{"formula": "In3AsSb2(10-10) surface", "sg": "P-3m1", "case": "14.2 Å thick layer", "xc": "DFT (PBEsol)", "vacuum work function [eV]": 4.45}
{"formula": "TiSnS4", "sg": "P2/m", "case": "isolated sheet, 1L", "xc": "DFT-LDA", "vacuum work function [eV]": 6.49}
{"formula": "trigonal tellurium(0001) surface", "case": "10.0 Å thick layer", "expt.": "Te (A8, P3121): work function = 4.76 eV (photoelectric)", "xc": "HSE03", "vacuum work function [eV]": 4.40}
{"formula": "WMoN(1 1 0) surface", "sg": "Imma", "case": "4.5 Å thick layer", "xc": "DFT (PBEsol)", "vacuum work function [eV]": 4.27}
{"formula": "TaS2 (tantalum disulfide)", "case": "isolated sheet", "xc": "r2SCAN meta-GGA", "vacuum work function [eV]": 6.04}
{"formula": "fluorite-type Al2Cu(1 1 0) surface", "sg": "Fm-3m", "case": "6.1 Å thick layer", "xc": "PBEsol+D3(BJ)", "vacuum work function [eV]": 4.45}
{"formula": "HfSeTe", "sg": "P3m1", "case": "isolated sheet, 1L", "xc": "PBE+D3(BJ)", "vacuum work function [eV]": 4.78}
{"formula": "MoTe2 (molybdenum ditelluride)", "case": "arsenic at the tellurium position in a sheet, 4.17% As-doped", "xc": "DFT (PBE)", "remark": "doubtful", "vacuum work function [eV]": 4.96}
{"formula": "MoCr2Si6(0 0 1) surface", "sg": "C222", "case": "19.3 Å thick layer", "xc": "vdW-DF-cx", "remark": "doubtful", "vacuum work function [eV]": 4.37}
{"formula": "Hf2P2S(11-20) surface", "sg": "P-3m1", "case": "7.5 Å thick layer", "xc": "HSE06 hybrid DFT", "remark": "doubtful: the step to a band edge, which was taken from another method's bands, may not hold here", "vacuum work function [eV]": 4.26}
{"formula": "FeB-type zirconium monosilicide(1 0 0) surface", "case": "14.0 Å thick layer", "xc": "DFT (PBE)", "vacuum work function [eV]": 2.63}
{"formula": "ThHg2(11-20) surface", "sg": "P63/mmc", "case": "4.8 Å thick layer", "xc": "r2SCAN meta-GGA", "vacuum work function [eV]": 4.00}
{"formula": "TiSi (titanium monosilicide)", "sg": "Cmmm", "case": "(1 0 0) surface plane, 3.6 Å thick layer", "xc": "DFT (PBEsol)", "vacuum work function [eV]": 3.81}
{"formula": "Hg2PBr", "sg": "R3m", "case": "isolated sheet, 2L", "xc": "PBE+D3(BJ)", "remark": "doubtful", "vacuum work function [eV]": 3.87}
{"formula": "TaNbAsP(1 0 0) surface", "sg": "Imm2", "case": "6.7 Å thick layer", "xc": "DFT (PBE)", "vacuum work function [eV]": 4.64}
{"formula": "WMo2Ge4Si2(0 0 1) surface", "sg": "C2/m", "case": "6.2 Å thick layer", "xc": "DFT (PBE)", "vacuum work function [eV]": 4.42}
{"formula": "Janus PtSSe", "case": "isolated sheet, 4L", "xc": "r2SCAN meta-GGA", "vacuum work function [eV]": 5.79}
{"formula": "Y3I2Cl", "case": "sheet", "xc": "SCAN", "vacuum work function [eV]": 4.41}
{"formula": "TiNbO4(1 0 0) surface", "sg": "Cmmm", "case": "6.6 Å thick layer", "xc": "DFT (PBE)", "vacuum work function [eV]": 4.82}
{"formula": "PbSnSe3", "sg": "P3m1", "case": "isolated sheet, 2L", "xc": "r²SCAN+rVV10", "remark": "doubtful", "vacuum work function [eV]": 5.95}
{"formula": "TiTaAl4(0 1 0) surface", "sg": "Amm2", "case": "5.9 Å thick layer", "xc": "DFT (PBE)", "vacuum work function [eV]": 4.28}
{"formula": "Nb2CN", "sg": "Imm2", "case": "(100) surface, 4.5 Å film", "xc": "DFT (PBEsol)", "vacuum work function [eV]": 4.00}
{"formula": "GeSiC", "sg": "Imm2", "case": "(010) surface, 5.1 Å film", "xc": "DFT (PBEsol)", "vacuum work function [eV]": 5.07}
{"formula": "Cu2Al3", "case": "slab cut parallel to the (010) plane, approximately 9 Å thick, {331} in cubic notation, with indium replacing the outermost aluminum", "xc": "RPBE", "vacuum work function [eV]": 3.82}
{"formula": "rock salt cadmium sulfide(1 1 0) surface", "case": "9.5 Å thick layer", "expt.": "CdS (wurtzite, P63mc): work function = 4.4 eV (n-type)", "xc": "DFT (PBEsol)", "vacuum work function [eV]": 5.00}
{"formula": "BaCoMnGe2(0 1 0) surface", "sg": "Fdd2", "case": "10.6 Å thick layer", "xc": "DFT (PBE)", "remark": "doubtful", "vacuum work function [eV]": 3.53}
{"formula": "BeTiB(11-20) surface", "sg": "P-6m2", "case": "8.2 Å thick layer", "xc": "DFT (PBEsol)", "vacuum work function [eV]": 4.35}
{"formula": "SnBiSbS4", "case": "neutral antimony vacancy in a sheet, 28-atom supercell", "xc": "LAK", "remark": "doubtful", "vacuum work function [eV]": 5.80}
{"formula": "HfWO4(0 0 1) surface", "sg": "P21", "case": "10.4 Å thick layer", "xc": "DFT (PBE)", "vacuum work function [eV]": 2.75}
{"formula": "CdO (cadmium oxide)", "sg": "Fm-3m", "case": "(1 1 0) surface plane, 11.7 Å thick layer", "xc": "PBE+D3", "vacuum work function [eV]": 4.79}
{"formula": "NiAg2Cu2Al5(0 1 0) surface", "sg": "Cm", "case": "8.2 Å thick layer", "xc": "DFT (PBEsol)", "vacuum work function [eV]": 4.70}
{"formula": "L12 FeNi3", "sg": "Pm-3m", "case": "(111) surface, 8.1 Å film", "xc": "r2SCAN meta-GGA", "vacuum work function [eV]": 5.10}